Task: estimate the r2SCAN+rVV10 result for a freestanding (101)-oriented tetragonal ZrO₂ (P42/nmc) thin film with a thickness of 6 cation layers (indices referred to a 3.6 × 3.6 × 5.2 Å cell, clean surfaces, 2 Lu substituting for Zr and 1 O vacancy per 45 Å² surface cell, dopants in the top cation layer) (remark: not checked against measurements).
Answer: average effective coordination number of Lu 6.05, mean Lu bond distance 2.246 Å, ⟨q_Bader⟩ of Lu 2.15 e, minimum Lu–Lu separation 3.60 Å, minimum distance r_min from Lu to the O vacancy site 2.20 Å and mean change of the bond vectors well away from the dopants 0.03 Å